dissociation of adsorbed cyclo[CH(SiI$_3$)CHCHCHCH] into adsorbed Cp and SiI$_3$ on the Si-terminated (10$\bar{1}$1) surface of hexagonal MoSi$_2$
functional: RPBE//rev-vdW-DF2
remark: not checked against measurements; the surface itself rearranges; an adsorbate has partly split
reaction energy (each species adsorbed separately): 0.09 eV

the reaction Mo(N(CH3)2)4* → Mo(N(CH3)2)3* + N(CH3)2* on Si-terminated Mo5Si3(110)
functional: r2SCAN+rVV10//rev-vdW-DF2
remark: this method puts whole depositions too far uphill
reaction energy (each species adsorbed separately): -1.60 eV